DFT results

## monoclinic zirconium dioxide, complex formed by N replacing O and F at an interstitial site, charge -1, spin 1/2, on the O site with 3 Zr at a mean 2.09 Å, about C1 symmetry, nucleus: Zr with 7 O at 2.05 to 2.29 Å, 4.4 Å from the atom with the most spin
DD-PBE0 on HSE06 geometries results
remark: this charge is never the stable one
quadrupole interaction constant eQV_zz/h for zirconium-91: -29.6 MHz
∫(ρ↑ − ρ↓) dV over the atom's Voronoi cell: 0.004 electrons

## HfZrO4 (HZO) (space group Pc), complex formed by C replacing O and Mg replacing Hf, polar orthorhombic phase, Hf and Zr in alternate (001) planes, charge -1, spin 1/2, on the O site with 2 Hf and 1 Zr at a mean 2.11 Å, about C1 symmetry, nucleus: Zr with 7 O at 2.02 to 2.28 Å and 1 C at 2.54 Å, 2.54 Å from the atom with the most spin
PBEsol on HSE06 geometries results
quadrupole interaction constant eQV_zz/h for zirconium-91: 22.1 MHz
∫(ρ↑ − ρ↓) dV over the atom's Voronoi cell: 0.017 electrons